{"compound": "tungsten iron silicide (WFeSi)", "space_group": "Pnma, #62", "system": "no spin", "method": "DFT (r2SCAN)", "shear modulus [GPa]": 138, "Young's modulus [GPa]": 358}
{"compound": "Na15Sn4ReO18F2", "space_group": "P-1, #2", "method": "r2SCAN+rVV10", "shear modulus [GPa]": 55, "Young's modulus [GPa]": 134}
{"compound": "Cr3S4", "space_group": "I41/amd", "method": "r2SCAN+U", "shear modulus [GPa]": 34, "Young's modulus [GPa]": 89}
{"compound": "magnesium scandium sulfide", "space_group": "Cm, #8", "method": "DFT (r2SCAN)", "shear modulus [GPa]": 45, "Young's modulus [GPa]": 114}
{"compound": "KYSn4S10", "space_group": "C2/m", "method": "r2SCAN+rVV10", "shear modulus [GPa]": 17, "Young's modulus [GPa]": 44}
{"compound": "magnesium hafnium selenide (Mg2HfSe4)", "space_group": "Cmmm, #65", "method": "r2SCAN+rVV10", "shear modulus [GPa]": 34, "Young's modulus [GPa]": 83}
{"compound": "WMn3C", "space_group": "Pm-3m", "method": "DFT (r2SCAN)", "shear modulus [GPa]": 157, "Young's modulus [GPa]": 384}
{"compound": "bismuth tin telluride (BiSnTe3)", "space_group": "R-3, #148", "method": "r2SCAN+rVV10", "shear modulus [GPa]": 13, "Young's modulus [GPa]": 34}